With r2SCAN+D3(BJ), we obtain for MoMgSrBaO6 (space group F-43m) (remark: doubtful: the cell and its end members may not have kept one structure) a mixing energy relative to Ba2MgMoO6 and Sr2MgMoO6 in the Fm-3m structure of 7.724 meV/atom.